According to HSE06, YCuTl5 (P4/mmm) has an enthalpy of formation of -0.09 eV/atom. At the SevenNet-l3i5 (machine-learned potential) level, Ba2CoZnN (No. 123) (remark: without LO-TO splitting) shows a highest phonon wavenumber at q = 0 (without LO–TO splitting) of 533 1/cm. At the rVV10 level, selenium disulfide (No. 1) (remark: doubtful: it relaxed to a cell whose proportions differ from the given one's by over 8%) shows a cell volume per atom of 27.1 Å3/atom. At the LDA (VWN) level, Ti6O (No. 162) shows an electronic DOS in a window of about ±0.2 eV centered on the Fermi energy of 0.779 states/eV per atom.